Relaxed structures from a DFT study of a Si vacancy near the interface of Si2N2O on Si(001)

They can include metastable forms and reference structures, such as a clean host or a free molecule. Learned potentials proposed many of the starting structures, and made any amorphous part.

A periodic cell (H16N100O50Si321), relaxed in HSE06:
487
Lattice="11.5491 11.5491 0 -11.5491 11.5491 0 -0.0578 0.2343 28.0609" pbc="T T T"
O -4.186 7.517 0.089
O 7.348 7.497 0.103
N -0.258 11.79 0.212
N 11.322 11.77 0.165
N -8.053 14.886 0.371
N 3.486 14.905 0.438
Si -2.043 3.886 0.733
Si -5.022 11.494 0.673
Si 6.534 11.487 0.688
Si -2.018 15.425 0.803
Si -5.646 7.643 0.855
Si 5.891 7.623 0.873
Si 1.368 7.79 0.916
Si -10.174 11.887 0.889
Si -6.456 15.242 0.947
Si -1.066 7.794 1.011
Si -1.871 11.637 1.02
Si 9.702 11.61 0.979
Si 1.287 11.958 1.029
Si 5.1 15.25 0.968
Si 1.402 19.304 0.959
Si 2.073 4.033 1.143
Si 2.069 15.602 1.208
Si -1 19.198 1.201
Si -9.639 9.817 2.044
Si -1.889 5.847 2.096
Si -5.589 9.649 2.096
Si 5.956 9.641 2.106
Si 1.876 9.844 2.073
Si -5.793 13.327 2.098
Si 5.77 13.347 2.138
Si 5.647 5.695 2.205
Si 5.662 17.272 2.174
Si -1.809 9.654 2.258
Si -2.057 13.583 2.325
Si 9.51 13.575 2.255
Si -1.785 21.171 2.254
Si 1.65 2.093 2.407
Si 1.956 5.998 2.366
Si -1.708 17.228 2.388
Si 2.015 17.556 2.432
Si 1.477 13.782 2.614
Si -7.641 9.776 3.379
Si 3.892 9.781 3.387
Si -3.862 5.801 3.452
Si -7.773 13.462 3.482
Si 3.731 13.508 3.505
Si -3.84 17.295 3.502
Si -0.04 5.785 3.605
Si -3.774 9.594 3.573
Si 7.789 9.586 3.57
Si 0.064 9.778 3.624
Si -4.006 13.488 3.575
Si 7.605 13.515 3.597
Si 0.109 21.265 3.611
Si -0.204 2.028 3.745
Si 3.867 5.935 3.69
Si 3.943 17.522 3.683
Si 0.293 17.122 3.979
Si -0.453 13.819 4.065
Si 3.847 15.49 4.846
Si -3.875 3.921 4.892
Si -3.851 7.686 4.918
Si -0.008 7.783 4.921
Si -7.649 7.928 4.923
Si 3.881 7.908 4.911
Si -3.871 11.549 4.915
Si -7.729 11.601 4.89
Si 3.801 11.623 4.887
Si 7.691 11.554 4.908
Si -7.705 15.428 4.857
Si -3.886 15.398 4.898
Si -3.836 19.22 4.915
Si -0.065 3.943 5.044
Si 11.512 11.602 5.007
Si -0.095 11.667 5.016
Si 0.063 19.293 4.955
Si 1.757 15.732 5.924
Si -1.8 15.163 5.968
Si 5.743 11.61 6.243
Si 5.745 15.492 6.247
Si -2.003 3.912 6.332
Si 1.938 3.907 6.263
Si -1.934 7.718 6.299
Si -5.757 7.808 6.307
Si 1.936 7.813 6.263
Si 5.789 7.794 6.289
Si -9.629 11.642 6.295
Si -5.804 11.597 6.26
Si 9.577 11.557 6.324
Si 1.882 11.673 6.269
Si -5.804 15.456 6.256
Si -1.896 19.238 6.271
Si 1.976 19.414 6.307
Si -1.999 11.518 6.352
Si 1.805 13.729 7.428
Si -1.822 17.181 7.443
Si 1.917 2.014 7.647
Si -5.793 5.843 7.632
Si 1.953 5.844 7.598
Si 1.892 9.739 7.637
Si 5.765 9.72 7.648
Si -5.805 13.54 7.613
Si -1.979 13.489 7.616
Si 5.745 13.563 7.59
Si -5.79 17.373 7.614
Si 1.962 17.418 7.557
Si -1.95 5.812 7.687
Si -1.978 9.62 7.699
Si -5.78 9.721 7.676
Si -9.629 9.752 7.682
Si 9.576 13.515 7.653
Si -1.957 21.176 7.667
Si -0.025 13.563 8.924
Si 3.755 13.649 8.862
Si -3.792 17.289 8.879
Si 0.029 17.323 8.907
Si -0.026 1.996 8.988
Si -3.885 5.825 9.025
Si 0.025 5.795 8.973
Si 3.843 5.82 8.995
Si -7.706 9.729 9.036
Si -0.015 9.685 9.011
Si 3.824 9.729 8.993
Si 7.67 9.699 9.027
Si -3.893 13.548 8.982
Si 7.645 13.543 8.997
Si -7.713 13.57 8.995
Si 3.835 17.364 8.981
Si -0.016 21.236 9.014
Si -3.89 9.706 9.065
Si 0.013 7.717 10.313
Si 3.83 7.762 10.305
Si -0.006 11.659 10.318
Si 3.795 11.73 10.276
Si -3.853 19.244 10.257
Si -0.001 19.244 10.275
Si 3.821 19.299 10.312
Si -0.019 0.09 10.357
Si -0.003 3.894 10.39
Si -3.903 7.751 10.364
Si -7.706 11.683 10.377
Si -3.876 11.666 10.391
Si 7.662 11.652 10.384
Si -3.87 15.441 10.373
Si -0.001 15.443 10.353
Si 7.664 15.438 10.402
Si -7.729 15.459 10.405
Si 3.807 15.456 10.379
Si -1.927 7.727 11.63
Si 5.758 7.7 11.634
Si -1.929 19.264 11.601
Si -5.835 7.718 11.698
Si 1.928 7.754 11.679
Si -9.639 11.706 11.719
Si -1.919 11.665 11.699
Si 1.912 11.718 11.689
Si 5.701 11.694 11.705
Si 9.61 11.653 11.715
Si -1.926 15.44 11.732
Si 1.908 19.29 11.663
Si -1.935 3.89 11.754
Si 1.897 3.895 11.806
Si -5.808 11.682 11.766
Si -5.801 15.435 11.762
Si 1.89 15.444 11.785
Si 5.725 15.423 11.763
Si -1.912 9.664 12.928
Si 1.913 9.746 12.927
Si 5.701 9.672 12.912
Si -1.923 21.194 12.92
Si 1.9 21.274 12.934
Si -5.85 9.675 12.975
Si -1.969 17.404 13.035
Si -1.972 5.857 13.052
Si 1.924 5.87 13.104
Si -5.798 17.37 13.083
Si 1.917 17.412 13.096
Si 5.737 17.356 13.098
Si -1.893 1.979 13.17
Si -1.885 13.534 13.158
Si 1.889 13.543 13.238
Si -5.818 13.567 13.239
Si 5.715 13.552 13.225
Si -9.659 13.541 13.255
Si -3.873 9.548 14.189
Si 7.66 9.553 14.166
Si -7.779 9.689 14.323
Si 3.789 9.687 14.299
Si 0.011 9.831 14.264
Si -0.003 21.367 14.264
Si -0.052 5.993 14.382
Si -3.872 17.331 14.441
Si -0.056 17.539 14.375
Si -3.88 5.777 14.451
Si 3.859 5.802 14.489
Si -3.809 13.494 14.511
Si 7.725 13.489 14.509
Si 3.845 17.343 14.496
Si -0.032 2.038 14.684
Si -7.754 13.533 14.694
Si 3.789 13.527 14.685
Si -0.029 13.59 14.674
Si -3.888 11.37 15.583
Si 7.657 11.365 15.574
Si -3.948 7.752 15.715
Si 3.776 7.806 15.702
Si 7.596 7.76 15.701
Si -0.02 8.004 15.657
Si 3.773 19.347 15.712
Si -0.024 19.545 15.66
Si 0.002 4.191 15.844
Si 0.001 15.74 15.839
Si -3.744 3.893 15.888
Si -7.753 11.433 15.896
Si 3.803 11.428 15.883
Si -0.104 11.495 15.932
Si -3.736 15.448 15.883
Si -0.109 23.036 15.932
Si 3.813 4.004 16.069
Si 3.803 15.543 16.072
Si -1.995 8.228 16.9
Si -5.703 10.685 16.886
Si 5.847 10.686 16.885
Si -2.003 19.778 16.896
Si -5.897 8.168 17.049
Si 5.654 8.173 17.042
Si 1.854 7.87 17.076
Si 1.85 19.41 17.081
Si -2.179 11.123 17.157
Si 9.362 11.12 17.152
Si -5.65 15.214 17.221
Si 5.89 15.211 17.226
Si -1.825 4.431 17.3
Si 1.803 4.645 17.319
Si -9.719 11.099 17.259
Si 1.836 11.105 17.254
Si -1.823 15.984 17.297
Si 1.797 16.187 17.322
N 1.69 6.307 18.021
N 1.911 9.448 17.979
N -2.449 9.594 18.038
N 9.096 9.595 18.037
O -2.252 12.548 18.01
O 9.275 12.548 18
N 1.687 17.846 18.028
N 1.907 20.989 17.982
H -1.508 3.36 18.265
N -5.457 13.739 18.255
N 6.08 13.737 18.259
H -1.51 14.911 18.261
O -6.222 7.251 18.415
O 5.33 7.252 18.406
O 1.506 3.498 18.477
Si -1.777 6.592 18.455
O 1.491 15.046 18.484
Si -1.78 18.142 18.453
N -9.607 12.204 18.605
N 1.949 12.21 18.601
N -5.241 16.233 18.619
N 6.295 16.23 18.626
Si -5.39 12.041 18.722
Si 6.154 12.04 18.724
N -3.284 7.166 19.085
N -3.286 18.715 19.085
Si 1.734 2.206 19.417
Si 5.504 5.973 19.413
Si 1.731 13.757 19.426
Si 5.497 17.52 19.422
Si -3.244 8.859 19.471
Si 8.304 8.86 19.471
Si -2.695 13.003 19.489
Si 8.843 13.004 19.483
Si -4.904 14.805 19.501
Si 6.633 14.801 19.507
N -0.525 7.047 19.637
N -6.687 11.211 19.6
N 4.859 11.212 19.605
N -0.526 18.59 19.637
Si 1.119 6.559 19.676
Si 1.662 9.457 19.685
Si -8.229 11.888 19.712
Si 3.318 11.894 19.716
Si 1.117 18.097 19.684
Si 1.665 20.995 19.688
H -3.643 6.686 19.903
O -4.729 9.393 19.929
O 6.822 9.399 19.933
N -4.051 12.028 19.875
N 7.49 12.029 19.878
H -3.64 18.236 19.906
N 4.111 5.133 19.992
O 0.086 9.652 20.03
N -8.176 13.597 19.967
N 3.369 13.602 19.976
N -3.303 14.562 19.963
N 8.237 14.562 19.961
N 4.106 16.68 20.008
O 0.091 21.194 20.038
N 2.111 7.912 20.338
N 2.112 19.45 20.343
O 10.121 12.721 20.437
O -1.425 12.718 20.454
N -9.016 10.62 20.611
N 2.521 10.632 20.615
Si -0.7 8.401 20.717
Si -6.031 10.015 20.75
Si -7.43 14.964 20.657
Si 4.115 14.963 20.673
Si -0.699 19.942 20.72
N 1.345 5.316 20.778
O -5.286 6.475 20.827
O 6.262 6.478 20.822
Si 5.519 10.021 20.756
O -5.839 14.666 20.836
O 5.705 14.66 20.848
N 1.341 16.858 20.794
N 0.807 2.495 20.93
N -2.316 8.805 20.936
N 0.809 14.039 20.946
N -2.315 20.348 20.934
Si 3.002 5.477 21.238
Si 2.997 17.022 21.253
N -6.817 8.593 21.439
N 4.732 8.598 21.435
Si -0.705 2.068 21.583
Si -4.055 11.889 21.593
Si 7.489 11.891 21.595
Si -0.701 13.614 21.601
Si -3.117 3.261 21.674
Si -3.113 14.81 21.677
O -1.507 3.493 21.777
Si 1.342 3.904 21.784
Si 3.081 8.137 21.805
O -1.504 15.039 21.791
Si 1.341 15.448 21.807
Si 3.08 19.679 21.811
N 3.058 3.882 21.871
N 3.058 15.429 21.893
N -5.523 11.141 21.988
N 6.02 11.15 22
H -3.855 4.435 22.117
Si -5.641 7.448 22.109
Si 5.907 7.451 22.103
H -3.853 15.985 22.119
O -0.035 8.185 22.186
O -0.038 19.72 22.191
Si -9.125 10.774 22.286
Si 2.419 10.784 22.291
N 8.707 10.98 22.339
N -2.843 10.982 22.352
N 3.071 6.587 22.51
Si -2.862 9.298 22.481
Si 8.685 9.296 22.475
N -3.51 13.32 22.487
N 8.04 13.32 22.486
N 3.065 18.132 22.523
N -4.373 8.468 22.743
N 7.168 8.478 22.735
O -7.935 11.718 22.74
O 3.609 11.736 22.733
O -10.467 11.434 22.839
O 1.082 11.435 22.868
N -8.967 9.252 22.993
N 2.59 9.26 22.99
N -0.797 1.421 23.204
Si -6.414 11.878 23.223
Si 5.125 11.88 23.241
N -0.797 12.971 23.225
N 0.802 4.268 23.435
Si -2.414 12.273 23.415
Si 9.138 12.268 23.405
N -6.386 13.588 23.388
N 5.156 13.588 23.44
H -5.51 14.09 23.408
N -6.169 6.388 23.478
N 5.385 6.39 23.473
H 6.027 14.097 23.456
N 0.799 15.811 23.46
H -4.75 8.796 23.632
H 6.782 8.823 23.612
Si -0.455 8.077 23.748
Si -0.459 19.616 23.753
Si 0.81 1.092 23.886
O -3.609 6.042 23.875
N -1.81 9.141 23.917
Si 0.807 12.639 23.92
O -3.602 17.611 23.874
N -1.819 20.677 23.911
Si 3.776 5.978 23.99
N -1.025 6.503 23.951
N -9.355 13.684 23.961
N 2.185 13.687 24.001
Si 3.771 17.525 24.004
N -1.023 18.043 23.967
Si -7.682 14.159 24.303
N 3.492 4.32 24.437
Si -0.236 5.104 24.428
Si 3.853 14.153 24.353
N 3.487 15.869 24.471
Si -0.24 16.647 24.452
Si -5.025 5.971 24.628
Si 2.194 9.352 24.648
Si -5.019 17.538 24.628
Si 2.181 20.9 24.65
Si 1.887 3.689 24.671
Si 1.879 15.246 24.712
Si -2.345 5.942 24.833
N 0.875 8.215 24.845
N -6.128 11.374 24.82
N 5.384 11.358 24.839
Si -2.35 17.494 24.845
H -9.798 10.687 24.939
N -3.017 11.593 24.92
N 8.523 11.575 24.905
N 0.868 19.758 24.857
N -1.676 4.358 25.029
H 1.775 10.688 24.958
H -6.307 10.431 25.135
H 5.165 10.42 25.146
N -1.683 15.912 25.065
Si 9.209 10.043 25.277
Si -2.336 10.057 25.283
O 6.541 16.033 25.27
O -4.974 16.058 25.285
N 3.2 6.79 25.409
O -10.995 12.271 25.446
N 3.198 18.348 25.416
O 0.559 12.265 25.484
O 3.454 9.292 25.747
O -5.109 7.133 25.772
O 6.432 7.157 25.765
O -8.123 9.304 25.76
N 0.674 5.53 25.873
Si 1.506 6.987 25.877
N 0.679 17.071 25.892
Si 1.504 18.532 25.892
N -7.424 13.634 25.972
N 4.092 13.613 26.031
O -3.465 9.206 26.096
O 8.098 9.206 26.126
Si -6.122 12.545 26.07
Si 5.4 12.524 26.096
O -2.638 6.696 26.242
N -4.678 13.529 26.165
N 6.85 13.5 26.161
N 1.637 3.249 26.338
O -1.147 10.507 26.308
N 9.782 13.289 26.33
O -2.651 18.249 26.25
O -1.136 22.042 26.281
Si 8.248 12.527 26.377
Si -3.287 12.55 26.39
N -1.755 13.308 26.355
N 1.636 14.806 26.384
Si -1.794 3.434 26.454
Si 10.969 12.03 26.54
Si -1.788 15.001 26.5
Si -3.844 7.726 26.595
Si -0.581 12.04 26.579
Si -4.655 15.191 26.645
Si 6.87 15.165 26.626
Si -3.856 19.277 26.609
Si 3.543 7.94 26.659
Si 3.537 19.498 26.666
Si -8.609 13.992 27.15
Si 2.925 14.01 27.222
Si 0.794 4.421 27.257
Si 0.8 15.985 27.302
N -3.179 3.88 27.382
N 1.978 7.679 27.395
O -6.092 11.66 27.446
N -3.169 15.444 27.44
N 1.981 19.204 27.421
O 5.441 11.652 27.479
O 5.768 15.74 27.613
O -5.767 15.779 27.614
N -0.76 3.973 27.7
O -6.841 8.015 27.738
H -1.522 8.16 27.659
N -0.752 15.534 27.745
O 4.696 7.987 27.754
O -9.15 12.574 27.792
H -1.533 19.286 27.872
N 8.134 11.832 28.012
N -3.415 11.864 28.03
O 2.346 12.665 27.974

A periodic cell (H16N100O50Si321, charge -1, net moment 1 μB), relaxed in HSE06:
487
Lattice="11.5491 11.5491 0 -11.5491 11.5491 0 -0.0578 0.2343 28.0609" pbc="T T T"
O -4.202 7.497 0.096
O 7.339 7.505 0.1
N -0.232 0.234 0.165
N -0.258 11.806 0.213
N -8.059 14.893 0.367
N 3.477 14.926 0.433
Si -2.051 3.907 0.736
Si -5.025 11.502 0.678
Si 6.528 11.502 0.695
Si -2.047 15.465 0.775
Si -5.663 7.64 0.863
Si 5.881 7.637 0.871
Si 1.358 7.804 0.919
Si -10.177 11.888 0.891
Si -6.461 15.25 0.942
Si 1.367 19.314 0.932
Si -1.077 7.82 1.022
Si 9.696 11.638 0.985
Si -1.87 11.678 1.032
Si 1.284 11.979 1.041
Si 5.088 15.263 0.975
Si 2.068 4.037 1.144
Si -1.052 19.302 1.071
Si 2.054 15.622 1.206
Si -9.653 9.818 2.035
Si -1.913 5.869 2.099
Si -5.593 9.652 2.098
Si 5.953 9.651 2.109
Si 1.871 9.857 2.078
Si -5.79 13.339 2.1
Si 5.763 13.359 2.145
Si 5.613 5.709 2.196
Si 5.607 17.277 2.2
Si -1.807 17.355 2.22
Si -1.807 9.687 2.27
Si -2.036 13.635 2.33
Si 9.507 13.6 2.257
Si -1.786 21.21 2.256
Si 1.649 2.096 2.408
Si 1.933 6.005 2.365
Si 1.909 17.57 2.434
Si 1.479 13.806 2.626
Si -7.653 9.765 3.375
Si 3.889 9.784 3.391
Si -3.891 5.808 3.457
Si -7.772 13.462 3.482
Si 3.731 13.514 3.52
Si -3.866 17.326 3.452
Si -0.059 5.8 3.607
Si -3.776 9.605 3.577
Si 7.788 9.601 3.569
Si 0.068 9.804 3.64
Si -3.992 13.505 3.567
Si 7.603 13.527 3.599
Si 0.104 21.288 3.613
Si -0.205 2.048 3.746
Si 3.843 5.938 3.687
Si 3.853 17.495 3.693
Si 0.06 17.138 3.833
Si -0.423 13.893 4.096
Si -3.869 3.928 4.9
Si -3.86 7.694 4.92
Si -0.012 7.797 4.923
Si -7.672 7.91 4.917
Si 3.876 7.907 4.911
Si -7.729 11.594 4.885
Si -3.863 11.565 4.912
Si 3.8 11.621 4.894
Si 7.692 11.565 4.91
Si -7.696 15.43 4.854
Si -3.853 15.429 4.869
Si 3.824 15.468 4.896
Si -3.842 19.225 4.902
Si 0.03 19.278 4.88
Si -0.037 0.073 5.003
Si -0.058 3.958 5.046
Si -0.079 11.707 5.02
Si -1.748 15.186 5.931
Si 1.773 15.538 6.049
Si 5.746 11.612 6.247
Si -5.776 15.466 6.234
Si 5.752 15.488 6.246
Si -1.893 19.243 6.248
Si -1.993 3.916 6.333
Si 1.949 3.897 6.261
Si -1.938 7.723 6.3
Si -5.772 7.8 6.301
Si 1.934 7.801 6.267
Si 5.789 7.793 6.283
Si -1.987 11.531 6.348
Si -9.628 11.622 6.292
Si -5.8 11.599 6.253
Si 9.581 11.562 6.323
Si 1.894 11.656 6.295
Si 1.937 19.347 6.271
Si -1.799 17.186 7.423
Si 1.899 13.656 7.536
Si 1.972 17.346 7.543
Si 1.96 5.831 7.598
Si 1.898 9.72 7.643
Si 5.769 9.716 7.646
Si -9.62 13.548 7.643
Si -5.785 13.548 7.6
Si -1.95 13.511 7.598
Si 5.76 13.56 7.601
Si -5.778 17.371 7.607
Si 5.755 17.386 7.635
Si -1.947 5.816 7.688
Si -1.974 9.629 7.695
Si -9.64 9.702 7.65
Si -5.783 9.717 7.665
Si 9.587 13.517 7.655
Si -1.956 21.172 7.656
Si -0.003 13.544 8.936
Si 3.812 13.594 8.934
Si -3.772 17.287 8.863
Si 0.045 17.311 8.9
Si -0.013 1.989 8.986
Si -3.884 5.824 9.025
Si 0.031 5.79 8.973
Si 3.854 5.812 8.992
Si -7.715 9.711 9.016
Si -0.012 9.68 9.014
Si 3.834 9.717 9
Si 7.677 9.694 9.023
Si -3.868 13.549 8.969
Si 7.66 13.54 9
Si -7.696 13.566 8.985
Si 3.83 17.357 8.982
Si -0.013 21.224 9.003
Si -3.889 9.704 9.056
Si 0.019 7.712 10.314
Si 3.841 7.75 10.306
Si -11.56 11.628 10.349
Si -0.003 11.649 10.33
Si 3.834 11.692 10.323
Si -3.842 19.236 10.251
Si 0.008 19.232 10.267
Si 3.831 19.29 10.311
Si 0.004 3.888 10.388
Si -3.898 7.751 10.361
Si 7.672 11.644 10.385
Si -7.703 11.67 10.359
Si -3.869 11.666 10.381
Si -3.859 15.44 10.363
Si 0.006 15.434 10.352
Si 3.822 15.449 10.389
Si 7.67 15.436 10.403
Si -7.72 15.451 10.4
Si -1.922 7.722 11.63
Si 5.771 7.691 11.633
Si -1.919 19.257 11.595
Si -5.828 7.716 11.698
Si 1.936 7.748 11.678
Si 9.621 11.644 11.712
Si -9.63 11.7 11.711
Si -1.917 11.655 11.703
Si 1.921 11.707 11.697
Si 5.73 11.67 11.736
Si -1.919 15.433 11.729
Si 1.915 19.285 11.659
Si -1.929 3.885 11.753
Si 1.906 3.89 11.802
Si -5.803 11.675 11.753
Si -5.791 15.429 11.755
Si 1.897 15.438 11.786
Si 5.735 15.421 11.772
Si -9.641 9.721 12.93
Si -1.909 9.656 12.932
Si 1.919 9.737 12.932
Si 5.721 9.65 12.93
Si -1.914 21.185 12.918
Si -5.842 9.673 12.973
Si -1.963 17.398 13.032
Si -1.966 5.852 13.052
Si 1.931 5.864 13.103
Si -5.789 17.361 13.082
Si 1.923 17.408 13.093
Si 5.747 17.355 13.102
Si -1.887 1.972 13.167
Si -9.653 13.536 13.249
Si -1.882 13.529 13.157
Si 1.895 13.538 13.24
Si 5.726 13.547 13.232
Si -5.813 13.56 13.229
Si -3.869 9.543 14.192
Si 7.677 9.537 14.177
Si -7.772 9.687 14.32
Si 3.797 9.679 14.302
Si 0.015 9.824 14.266
Si 0.005 21.363 14.262
Si -0.047 5.989 14.381
Si -3.865 17.324 14.441
Si -0.051 17.535 14.373
Si -3.872 5.774 14.454
Si 3.866 5.798 14.487
Si -3.806 13.487 14.508
Si 7.735 13.484 14.512
Si 3.85 17.342 14.494
Si -0.026 2.034 14.68
Si -7.748 13.529 14.688
Si 3.795 13.523 14.687
Si -0.025 13.585 14.673
Si -3.884 11.366 15.584
Si 7.662 11.358 15.574
Si -3.944 7.749 15.718
Si 3.781 7.8 15.704
Si -0.017 7.999 15.659
Si -3.944 19.297 15.709
Si 3.777 19.346 15.71
Si -0.02 19.541 15.658
Si 0.005 4.188 15.843
Si 0.004 15.737 15.838
Si -3.737 3.888 15.89
Si -7.749 11.431 15.893
Si 3.807 11.423 15.884
Si -0.101 11.491 15.932
Si -3.733 15.442 15.882
Si -0.105 23.033 15.93
Si 3.816 4.001 16.067
Si 3.807 15.542 16.071
Si -1.993 8.226 16.902
Si -5.7 10.684 16.886
Si 5.852 10.681 16.885
Si -1.996 19.774 16.9
Si -5.894 8.167 17.048
Si 5.659 8.167 17.043
Si 1.857 7.867 17.076
Si 1.854 19.409 17.078
Si -2.176 11.121 17.158
Si 9.366 11.117 17.152
Si -5.648 15.212 17.221
Si 5.892 15.21 17.223
Si -1.82 4.428 17.302
Si 1.806 4.643 17.318
Si -9.715 11.099 17.255
Si 1.839 11.102 17.253
Si -1.821 15.98 17.297
Si 1.799 16.185 17.321
N 1.691 6.304 18.023
N 1.912 9.446 17.98
N -2.446 9.593 18.041
N 9.098 9.592 18.038
O -2.251 12.546 18.012
O 9.278 12.545 18.001
N 1.688 17.846 18.027
N 1.91 20.989 17.978
H -1.499 3.358 18.269
N -5.457 13.737 18.256
N 6.08 13.735 18.258
H -1.506 14.909 18.263
O -6.221 7.249 18.414
O 5.331 7.251 18.409
O 1.507 3.499 18.478
Si -1.777 6.59 18.457
O 1.493 15.045 18.484
Si -1.779 18.139 18.456
N -9.605 12.206 18.601
N 1.95 12.21 18.599
N -5.242 16.232 18.621
N 6.298 16.228 18.624
Si -5.389 12.039 18.722
Si 6.155 12.038 18.722
N -3.282 7.165 19.089
N -3.285 18.714 19.087
Si 1.735 2.207 19.417
Si 5.504 5.972 19.416
Si 1.731 13.756 19.425
Si 5.499 17.519 19.421
Si -3.243 8.859 19.473
Si 8.304 8.859 19.471
Si -2.695 13.002 19.491
Si 8.844 13.002 19.483
Si -4.905 14.803 19.502
Si 6.634 14.799 19.504
N -0.525 7.047 19.639
N -6.687 11.211 19.6
N 4.859 11.211 19.604
N -0.526 18.589 19.64
Si 1.119 6.558 19.677
Si 1.662 9.456 19.685
Si -8.229 11.889 19.71
Si 3.319 11.893 19.715
Si 1.118 18.097 19.682
Si 1.664 20.995 19.683
H -3.642 6.685 19.907
O -4.728 9.393 19.93
O 6.822 9.398 19.937
N -4.051 12.027 19.877
N 7.49 12.029 19.878
H -3.641 18.236 19.908
N 4.111 5.132 19.995
O 0.086 9.652 20.031
N -8.176 13.597 19.969
N 3.369 13.601 19.975
N -3.304 14.56 19.965
N 8.238 14.561 19.959
N 4.108 16.678 20.006
O 0.089 21.193 20.032
N 2.11 7.911 20.339
N 2.112 19.451 20.339
O 10.121 12.72 20.437
O -1.426 12.717 20.456
N -9.02 10.621 20.606
N 2.52 10.633 20.614
Si -0.7 8.401 20.719
Si -7.431 14.963 20.66
Si 4.116 14.962 20.672
Si -0.7 19.944 20.718
N 1.345 5.316 20.779
O -5.286 6.475 20.826
O 6.261 6.479 20.824
Si -6.031 10.016 20.75
Si 5.518 10.022 20.758
O -5.84 14.666 20.837
O 5.706 14.659 20.846
N 1.342 16.857 20.789
N 0.806 2.495 20.929
N -2.316 8.806 20.939
N 0.808 14.038 20.944
N -2.315 20.352 20.934
Si 3.001 5.477 21.24
Si 2.998 17.021 21.25
N -6.817 8.594 21.436
N 4.73 8.6 21.436
Si -0.706 2.068 21.583
Si -4.056 11.889 21.595
Si 7.486 11.895 21.595
Si -0.702 13.613 21.603
Si -3.117 3.262 21.672
Si -3.114 14.809 21.679
O -1.508 3.493 21.774
Si 1.34 3.904 21.786
Si 3.079 8.139 21.805
O -1.505 15.038 21.79
Si 1.342 15.447 21.804
Si 3.08 19.681 21.807
N 3.057 3.882 21.873
N 3.059 15.43 21.89
N -5.525 11.143 21.989
N 6.016 11.154 22.002
H -3.854 4.439 22.111
Si -5.643 7.448 22.108
Si 5.905 7.453 22.105
H -3.853 15.984 22.118
O -0.038 8.188 22.189
O -0.039 19.726 22.188
Si -9.129 10.777 22.282
Si 2.416 10.788 22.29
N 8.704 10.984 22.339
N -2.844 10.982 22.353
N 3.067 6.588 22.511
Si -2.863 9.299 22.484
Si 8.684 9.3 22.475
N -3.511 13.32 22.489
N 8.037 13.324 22.485
N 3.066 18.133 22.517
N -4.376 8.469 22.742
N 7.17 8.477 22.735
O -7.938 11.726 22.726
O 3.607 11.738 22.733
O -10.47 11.438 22.836
O 1.08 11.443 22.864
N -8.966 9.256 22.987
N 2.584 9.263 22.988
N -0.8 1.423 23.203
Si -6.42 11.881 23.222
Si 5.121 11.886 23.244
N -0.8 12.971 23.227
N 0.797 4.269 23.435
Si -2.417 12.272 23.42
Si 9.133 12.272 23.407
N -6.391 13.592 23.387
N 5.149 13.594 23.438
H -5.514 14.09 23.421
N -6.17 6.389 23.474
N 5.38 6.396 23.473
H 6.021 14.1 23.467
N 0.797 15.815 23.451
H -4.749 8.79 23.634
H 6.796 8.802 23.627
Si -0.461 8.077 23.751
Si -0.462 19.622 23.751
Si 0.807 1.093 23.887
O -3.611 6.041 23.876
N -1.816 9.14 23.922
Si 0.805 12.643 23.922
O -3.608 17.608 23.874
N -1.82 20.684 23.91
Si 3.771 5.983 23.994
N -1.03 6.504 23.951
N -9.359 13.687 23.961
N 2.179 13.694 23.999
Si 3.77 17.528 24
N -1.029 18.05 23.961
Si -7.687 14.163 24.306
N 3.485 4.324 24.439
Si -0.24 5.106 24.429
Si 3.846 14.158 24.356
Si -0.243 16.652 24.441
N 3.482 15.874 24.469
Si -5.028 5.977 24.629
Si 2.185 9.355 24.645
Si -5.025 17.534 24.627
Si 2.181 20.902 24.645
Si 1.881 3.692 24.674
Si 1.872 15.255 24.714
Si -2.349 5.943 24.836
N 0.87 8.215 24.845
N -6.143 11.372 24.817
N 5.379 11.367 24.842
Si -2.352 17.494 24.843
N 0.868 19.761 24.848
H -9.799 10.69 24.933
N -3.024 11.589 24.922
N 8.515 11.582 24.905
N -1.679 4.36 25.03
H 1.76 10.69 24.95
N -1.683 15.912 25.048
H -6.336 10.431 25.13
H 5.168 10.428 25.15
Si 9.201 10.049 25.276
Si -2.338 10.057 25.291
O -4.998 16.048 25.266
O 6.532 16.042 25.275
N 3.197 6.798 25.41
O -11.001 12.271 25.445
N 3.2 18.357 25.406
O 0.559 12.266 25.485
O -8.117 9.31 25.749
O 3.443 9.302 25.741
O -5.111 7.144 25.765
O 6.431 7.147 25.769
N 0.673 5.531 25.871
Si 1.503 6.99 25.88
N 0.686 17.069 25.875
Si 1.506 18.535 25.882
N -7.429 13.636 25.973
N 4.085 13.622 26.033
O -3.462 9.206 26.113
O 8.083 9.203 26.107
Si -6.129 12.542 26.07
Si 5.394 12.535 26.1
O -2.643 6.695 26.245
N -4.686 13.523 26.152
N 6.844 13.511 26.159
O -2.652 18.244 26.25
N 1.628 3.249 26.338
O -1.144 10.511 26.307
N -1.757 13.307 26.343
N 9.777 13.296 26.326
O -1.145 22.051 26.278
Si 8.242 12.537 26.379
Si -3.291 12.552 26.393
N 1.627 14.806 26.381
Si -1.799 3.44 26.458
Si 10.963 12.037 26.543
Si -1.793 15.001 26.485
Si -3.85 7.725 26.605
Si -0.581 12.044 26.582
Si -4.669 15.187 26.629
Si 6.863 15.174 26.632
Si -3.856 19.275 26.61
Si 3.536 7.953 26.659
Si 3.534 19.505 26.66
Si -8.614 13.995 27.152
Si 2.918 14.022 27.228
Si 0.79 4.423 27.26
Si 0.79 15.987 27.298
N -3.184 3.889 27.383
N 1.972 7.687 27.396
O -6.093 11.66 27.447
N -3.181 15.443 27.406
N 1.978 19.218 27.401
O 5.437 11.663 27.481
O 5.766 15.749 27.622
O -5.773 15.776 27.605
N -0.767 3.985 27.702
O -6.844 8.021 27.733
O 4.695 8.015 27.744
H -1.539 8.181 27.67
N -0.767 15.547 27.727
H -1.541 19.626 27.721
O -9.153 12.578 27.791
N 8.128 11.848 28.014
N -3.416 11.88 28.036
O 2.345 12.677 27.981
